Computed values

| Compound | Space group | System | Theory | Average volume per atom [A^3/atom] |
|---|---|---|---|---|
| PZT 50/50 | P4/mmm, #123 | - | DFT (PBEsol) | 13 |
| NbWMoSe6 | Cm, #8 | - | rVV10 | 22 |
| LaAlTeSe | Pm, #6 | - | HSE06 hybrid DFT | 27 |
| Tl2HfBr5I | I4mm, #107 | - | r²SCAN+rVV10 | 33 |
| La2PAs | P4/mmm | - | PBEsol+D3 | 27 |
| Mg2GdNi9 | R-3m, #166 | - | DFT (PBEsol) | 13 |
| parkerite-type Pd3Bi2Se2 | - | -0.75% strain applied along the [001] axis | PET-MAD-S 1.6 (machine-learned potential) | 22 |
| NdCN2F | Cmcm, #63 | - | SevenNet-0 (machine-learned potential) | 13 |
| Ni7GaAs2 | I4/mmm, #139 | -1% isotropic strain within the (001) plane | r2SCAN meta-GGA | 12 |
| TaNb2Cr2N5 | Imm2, #44 | - | r2SCAN meta-GGA | 10 |
| InB3N3P | Amm2, #38 | at 2 gigapascals | DFT (PBEsol) | 14 |
| Mg4Sn3S7 | Imm2, #44 | - | DFT (PBEsol) | 20 |